{"compound": "Ag4AuSe2", "space_group": "Cc", "method": "DFT-r2SCAN", "principal EFG component V_zz at the Au site [×10²¹ V/m²]": -23.0, "(V_xx − V_yy)/V_zz at the Au site": 0.12, "absolute value of eQV_zz/h at the gold nucleus [MHz]": 304, "Au NQR frequency ν_NQR (highest line) [MHz]": 152}
{"compound": "GaAl3N4", "space_group": "Pmn21", "system": "native aluminum interstitial (Al(i))", "method": "DFT-HSE06", "(+3/+1) defect level above the top of the valence band [eV]": 2.70, "(+3/+1) defect level below the bottom of the conduction band [eV]": 2.26, "(+1/0) defect level above the top of the valence band [eV]": 4.11, "(+1/0) defect level below the bottom of the conduction band [eV]": 0.86, "(0/-1) defect level below the bottom of the conduction band [eV]": 0.62}
{"compound": "BiZrCl2", "space_group": "P-1", "method": "r²SCAN shifted to the HSE06 gap+SOC", "index of refraction at 589 nm": 2.95}
{"compound": "amorphous Al0.9Zn0.1O1.45 on 4H-SiC", "method": "DFT-r2SCAN", "remark": "a learned potential made the glass", "dielectric layer mass density [g/cc]": 3.270, "ion-clamped dielectric constant of the insulator": 2.810}
{"compound": "La2CoPtN", "space_group": "P4/mmm", "method": "r²SCAN+SOC", "La orbital magnetic moment (spin quantization axis along b) [μB]": -0.012, "m_L(La) with spins along the a direction [μB]": 0.013}
{"compound": "Co2IrSi", "space_group": "F-43m", "system": "recoil-free γ-ray resonance absorption by iridium-193", "method": "DFT-r2SCAN", "Ir Mössbauer ΔE_Q [mm/s]": 0.01, "principal EFG component V_zz at the Ir site [×10²¹ V/m²]": 0.049, "(V_xx − V_yy)/V_zz at the Ir site": 0.00}
{"compound": "MgBeSe2", "space_group": "Cm", "method": "DFT-r2SCAN", "RI for light linearly polarised in the direction θ = 64° (from z), φ = 0° (from x)": 2.216, "RI for light linearly polarised in the direction θ = 26° (from z), φ = 180° (from x)": 2.224, "refractive index for polarisation parallel to the b-axis": 2.226}
{"compound": "FeB-type LaSi", "space_group": "Pnma", "method": "DFT-r2SCAN", "calculated band gap E_g [eV]": 0.00, "experimental value": "band gap = 0 eV (metallic, no gap)"}